DFT results

Within r²SCAN, tetragonal BaSr2Sn3O9 (No. 123) (uniaxially strained by +1.6% along [110]) is found to have a mean transverse strain of -0.380 %.
hexagonal NbW3S8 (No. 187) (uniaxially strained by +1% along [0001]) was studied in PBE+D3(BJ), where its mean transverse strain equals -0.031 %.